Crystal; Case; Method; Remark; Result
antipolar orthorhombic (Pbca) Hf0.5Zr0.5O2 with Al on 6.25% of the cation sites and compensating vacancies on 1.56% of the O sites; clamped to the polar phase's (001) plane at -3% biaxial strain, in its own lowest orientation, one quasi-random Hf15Zr15Al2O63 cell; r2SCAN+rVV10; not checked against measurements; theoretical band-gap energy (counting any defect levels) 4.12 eV
3-layer MoS₂ with AbA CaC AbA stacking; sites lettered from the bottom, anions in capitals; HSE06 on r2SCAN+rVV10 geometries; not checked against measurements; theoretical band-gap energy 1.59 eV